Q: What does scattering in proportion to the density of states in r2SCAN with spin-orbit coupling give for BaBe2P2 (space group #139) (temperature: 600)?
A: The undoped Seebeck coefficient at 600 K (scattering rate proportional to the DOS) is -65 μV K⁻¹.

Q: What does r2SCAN, from the optical spectrum give for HfOs2 (space group #194)?
A: The intraband plasma frequency is 2.99 eV.

Task: estimate the r2SCAN meta-GGA result for Pd2HgCd (space group #139).
Answer: density ρ 12.71 g/cm3, atomisation energy per atom 2.79 eV atom⁻¹ and DOS at EF 0.229 per eV per atom

Task: estimate the HSE06, on the structure from r2SCAN result for KCO2(NO3) (space group #1).
Answer: ε∞ (HSE06) 1.96

Q: What does HSE06 hybrid DFT give for RbCdZrF7 (space group #63)?
A: The calculated Eg^dir is 7.55 eV.

Q: What does r2SCAN meta-GGA give for La3AlB (space group #221)?
A: The density ρ is 5.03 g/cm3, the formation energy with respect to competing phases is 279 meV atom⁻¹, the atomisation energy per atom is 4.40 eV atom⁻¹ and the DOS at EF is 1.03 per eV per atom.

Task: estimate the DFT (PBEsol) result for Li2MgCl4 (space group #31).
Answer: maximum longitudinal piezoelectric constant e33 0.36 C/m2, piezoelectric charge coefficient d33 along the direction of its maximum 30.0 pC/N, maximum piezoelectric voltage constant g33 551.3 mV m/N, largest shear piezoelectric strain constant 38.0 pC/N, hydrostatic piezoelectric coefficient dh 5.7 pC/N and highest piezoelectric coupling k² for thickness-longitudinal vibration 15.6 %

Q: What does r2SCAN+rVV10 give for Tl2Sn2S3 (space group C2/c)?
A: The electron density-of-states effective mass is 0.39 m_0, the electron effective mass in the lightest direction is 0.20 m_0, the electron effective mass in the heaviest direction is 0.85 m_0, the energy of the next band above the CBM at the same k-point, relative to the CBM is 0.52 eV, the density of states effective mass of holes mdh is 1.51 m_0 and the effective hole mass mh* along the direction of smallest mass is 0.37 m_0.

Q: What does r2SCAN+D4 give for BIO2F2 (space group #9)?
A: The I EFG Vzz is -191.02 10²¹ V/m², the field-gradient asymmetry (Vxx − Vyy)/Vzz at the I nucleus is 0.24 and the highest ¹²⁷I NQR frequency is 942.4 MHz.

Task: estimate the r2SCAN+D4 result for I-gold(I) bromide (space group #141).
Answer: electron effective mass 0.25 m_0

Q: What does r2SCAN meta-GGA give for Heusler LuNi2Sn (space group Fm-3m)?
A: The ρ(300 K) for 8 nm × 8 nm wire from r2SCAN is 58.6 micro-ohm cm.

Task: estimate the DFT-LDA result for HgPb2 (space group #139).
Answer: volume per atom 27 Å³/atom